| Formula | Space group | Functional | Magnetization M [μB/atom] |
|---|---|---|---|
| RhCuAl3 | P3m1, trigonal | r²SCAN | 0.00 |
| Zn2PN3 | Cmc21, orthorhombic | r²SCAN | 0.00 |
| HfTa2MoC4 | R-3m, rhombohedral | r²SCAN | 0.00 |
| Au2SnSb | Pmn21, orthorhombic | r²SCAN | 0.00 |
| Bi2Te3 | P63/mmc | vdW-DF-cx | 0.00 |
| TiW2Re | Pmma, orthorhombic | r²SCAN | 0.00 |
| HfTi2VCN3 | P4/mmm, tetragonal | r²SCAN | 0.00 |
| LaRu2Al2B | P4/mmm, tetragonal | r²SCAN | 0.00 |
| Li12B2P3O4(PO4)3 | P21, monoclinic | r2SCAN+rVV10 | 0.00 |
| C20H56Br | Cmm2, orthorhombic | r2SCAN+rVV10 | 0.00 |
| As2Te2S | R-3m, rhombohedral | r2SCAN+D4 | 0.00 |
| HfSi2O6 | Pbcn, orthorhombic | r²SCAN | 0.00 |